Formula  Symmetry  Functional  Volume per atom [Å^3/atom]
orthorhombic Y2RhAuIn4  Amm2  r2SCAN  22.2